Calculated properties

Compound & Space group & Case & Theory & Result & observed \\
\hline
ScH & F-43m & - & r2SCAN+rVV10 & ρ 2.88 g/cc; signed distance to the hull of all other phases (positive above) 91 meV per atom; cohesive energy of the solid 3.77 eV atom⁻¹; Fermi-level density of states 0.48 per eV per atom & - \\
Cr2Ti3CN4 & #71 & - & DFT-r2SCAN & calculated electronic band gap 0.00 eV & - \\
211 MAX phase Nb2AlC & - & - & DFT-r2SCAN & width of the spectral range with hyperbolic behavior 0.00 eV; metric chroma (C*) 6; L* colour parameter 72; a* value 6; colour coordinate b* -2; smallest eigenvalue of the plasma frequency tensor 2.41 eV & - \\
CuCd4PS3 & #156 & - & DFT-HSE06 & calculated smallest direct gap 0.15 eV; ρ 5.06 g/cc; signed distance to the hull of all other phases (positive above) 18 meV per atom & - \\
Li8ZrO6 & #148 & - & DFT-HSE06 & formation energy -2.28 eV atom⁻¹ & formation enthalpy -3564.8 kJ/mol, or -2.4631 eV/atom (298 K) \\
CaPd2Si2 & #139 & - & DFT-r2SCAN & compression modulus 114 GPa & - \\
Bi2ThB2O8 & #166 & - & HSE06 with spin-orbit coupling & HSE06 direct–fundamental gap difference including SOC 0.09 eV; decrease in the HSE06 bandgap on including SOC 0.61 eV & - \\
CsPdTlAs2 & #63 & start: r²SCAN & GW (G0W0@r2SCAN) & calculated electronic band gap 0.97 eV & - \\
KNbS2 & #194 & - & DFT-HSE06 & formation energy -1.33 eV atom⁻¹ & - \\
LiYIn2 & #63 & - & DFT-r2SCAN & r2SCAN electron-phonon resistivity at 300 K in the lowest-resistivity direction 20.29 micro-ohm cm; r2SCAN electrical resistivity anisotropy ratio (max/min) 1.56; phonon-limited resistivity at 77 K from the Ziman formula (r2SCAN) 4.58 micro-ohm cm; phonon-limited (1/ρ)(dρ/dT) at T = 300 K from r2SCAN 0.353 % per K; electron transport lifetime τtr at 300 K (Drude model, r2SCAN) 13.5 fs; intraband plasma energy at the r2SCAN level 3.82 eV & - \\
Pb4HgTe5 & I4/m & - & r2SCAN+rVV10 & calculated electronic band gap 0.00 eV & - \\
LiScS2 & #166 & - & DFT-HSE06 & calculated electronic band gap 2.52 eV & - \\
Cd5(BO3)3F & #8 & - & at 0 K, r2SCAN & max. clamped EO coefficient rij 3.03 pm/V; constant-strain EO figure of merit n³r in the most favorable direction 20.0 pm/V; maximum ratio of clamped n³r to the dielectric constant in the field direction 1.72 pm/V & - \\
RaAcPt2 & #11 & - & isotropic Eliashberg theory in r2SCAN & superconducting critical temperature Tc (isotropic Migdal–Eliashberg, r2SCAN) 0.0 K & - \\
CaHSeI & #46 & - & r2SCAN+rVV10 & atomic volume 28.8 Å³ per atom & - \\
Li2SrGe & #59 & - & DFT-HSE06 & formation energy -0.46 eV atom⁻¹ & - \\
Pb2HgBr2F2 & #139 & - & HSE06+D3 & atomic volume 24.2 Å³ per atom & - \\
W2NiB2 & #71 & - & DFT-r2SCAN & rms group velocity of electrons at the Fermi energy 3.89 10⁵ m/s & - \\
LiPH2Se2 & C2/m & - & DFT-HSE06 & calculated smallest direct gap 2.51 eV & - \\
marcasite-type FeP2 & - & - & DFT-r2SCAN & highest hole effective mass in any crystal direction 2.925 m₀; VB1–VB2 splitting at the VBM 0.02 eV; electron Fermi surface complexity factor 2.3 & - \\
BaGe3 & #194 & wavelength: 633, thickness: 10 & DFT-PBEsol & mean absorption cross section per unit volume of a small sphere in water at wavelengths from 700 to 1350 nm 3.4 μm² per μm³; average interband ε2 from 800 to 2500 nm 14.7 & - \\
Cs2PdSn6 & #189 & - & a sum over the Fermi surface (r2SCAN on LDA's structure, without spin-orbit coupling) & resistivity × electron MFP, worst axis 84.3 10⁻¹⁶ Ω m²; transport spin polarization (negative if minority spins dominate) 0.0 % & - \\
CaBiO3 & R-3 & - & the learned potential PET-MAD, at its own relaxed structure and not DFT's & equilibrium volume predicted by a machine-learned interatomic potential 14.96 Å³ per atom; formation energy (MLIP relaxation, no DFT) -1.976 eV atom⁻¹; E_hull (ML potential only, no DFT relaxation) 40 meV per atom & - \\
RbIBr2 & #11 & - & r2SCAN+rVV10 & formation energy -1.05 eV atom⁻¹ & - \\
Ga3Si5P2 & #25 & - & DFT-PBEsol & atomic volume 20.4 Å³ per atom & - \\
CdSnSiO5 & #15 & - & DFT-HSE06 & calculated electronic band gap 4.18 eV & - \\
GaGeO2(PO4) & #1 & - & the Wannier-Mott model (on r2SCAN's masses and permittivity) & Eb (Wannier-Mott) 0.791 eV; effective Bohr radius of the Mott-Wannier exciton 3.3 Å & - \\
YPtSi & Pnma & - & r2SCAN+rVV10 & width of the spectral range with hyperbolic behavior 0.00 eV; metric chroma (C*) 4; L* colour parameter 72; a* value 1; colour coordinate b* 4; smallest eigenvalue of the plasma frequency tensor 3.49 eV & - \\
Ba2P & #225 & - & DFT-r2SCAN & atomic volume 37.9 Å³ per atom & - \\
CaSiN2 & #61 & - & DFT-r2SCAN & ρ 3.31 g/cc; cohesive energy of the solid 5.52 eV atom⁻¹ & - \\
chalcopyrite CuGaTe2 & I-42d & - & r2SCAN+rVV10 & ρ 5.99 g/cc; signed distance to the hull of all other phases (positive above) -33 meV per atom; cohesive energy of the solid 3.36 eV atom⁻¹ & density 5.99 g/cm³ (chalcopyrite), cohesive energy 3.239 eV per atom (heat of atomization) \\
NaCuMgTe2 & P3m1 & - & r2SCAN+rVV10 & atomic volume 26.8 Å³ per atom & - \\